Simulation summary

At the DFT-r2SCAN level, NbRh2 (Cmmm) shows an average QTAIM charge of Nb of 1.36 e and an average QTAIM charge of Rh of -0.68 e.